DFT results

With r²SCAN ΔSCF on r²SCAN+rVV10 geometries, we obtain for a surface O atom (bonded to H and Si, and to Al of the adsorbate; 3.4 Å below the adsorbate-free surface's top heavy atom) beside intact adsorbed AlMe3 on low-cristobalite SiO2 (101) facet carrying trimethylsilyloxy groups at 2.4/nm² and OH at 2.4/nm² (coverage 0.61 × 10¹⁴ cm⁻²) (remark: its lab check passed, but had no case like this; one of several forms of this termination) an O 1s core-level binding energy (CLBE, from the surface's pre-adsorption vacuum level, aligned to one measured peak) of 538.89 eV, an O 1s BE shift from the substrate signal of 1.62 eV, an initial-state contribution to the O 1s core-level shift relative to the substrate peak of 1.41 eV and a final-state contribution to the O 1s core-level shift relative to the substrate peak of 0.21 eV.